Computed values

## isolated Ag(ads) at step B (triangular microfacet) of Ir(111)
RPBE results
remark: the same calculation in r2SCAN+rVV10 missed its lab check on barriers
hopping activation energy on the upper side of the step, on the terrace: 0.087 eV
diffusion barrier for hopping along the lower step edge: 0.315 eV
E_hop for descent over the step (from the upper edge): 0.259 eV
ES barrier for descent by hopping, E_saddle(step) − E_saddle(terrace): 0.125 eV